crystal & symmetry & case & method & remark & result \\
\hline
Ca2Pt4Al3 & Cmce & - & r2SCAN & - & ρ 9.76 g/cm3; energy relative to competing phases 9 meV per atom; atomisation energy per atom 5.29 eV atom⁻¹; N(E$_{F}$) 0.34 per eV per atom \\
Er2TeS2 & Immm & - & the study of doping limits (r2SCAN+rVV10, against HSE06's band edges) & - & E$_{CBM}$ − E$_{pin}$ for n-type doping -0.28 eV; E$_{pin}$(p-type) − E$_{VBM}$ 0.72 eV \\
Ca3TlN & Pm-3m & (111) surface & r2SCAN & - & work function 3.39 eV \\
Cu$_{6}$AlO$_{8}$ & Immm, No. 71 & - & r2SCAN & - & ΔE$_{f}$ -1.06 eV atom⁻¹ \\
Ga$_{14}$AlCrO$_{24}$ & P1, No. 1 & - & r2SCAN & the magnetic order is undecided & total magnetic moment per atom 0.07 Bohr magnetons per atom \\
Ba$_{2}$Hf$_{7}$O$_{16}$ & R-3, No. 148 & - & the study of doping limits (r2SCAN, against HSE06's band edges) & - & E$_{CBM}$ − E$_{pin}$ for n-type doping 0.73 eV; E$_{pin}$(p-type) − E$_{VBM}$ 1.82 eV \\
BaCu$_{3}$Si$_{2}$ & Cmcm, No. 63 & - & r2SCAN & - & modulus of rigidity 36 GPa; E 96 GPa \\
La$_{2}$Y$_{3}$Pt$_{4}$(100) slab & P2$_{1}$/c, No. 14 & - & the study of adsorption in BEEF-vdW (on RPBE's structures) & - & BEEF-vdW ensemble standard deviation of the CO adsorption energy 0.24 eV \\
Cs$_{2}$SnSe$_{3}$(11-1) slab & C2/m, No. 12 & - & r2SCAN+rVV10 & - & surface energy per unit area 0.19 J/m^2 \\
rock-salt ScS(100) slab & Fm-3m, No. 225 & - & r2SCAN & - & r²SCAN adsorption energy of H 0.03 eV \\
NiCu$_{3}$ & Pm-3m, No. 221 & - & BEEF-vdW & - & total magnetic moment per atom 0.00 Bohr magnetons per atom \\
Cu$_{2}$SnSeS$_{2}$ & Cc, No. 9 & - & r2SCAN & - & total magnetic moment per atom 0.00 Bohr magnetons per atom \\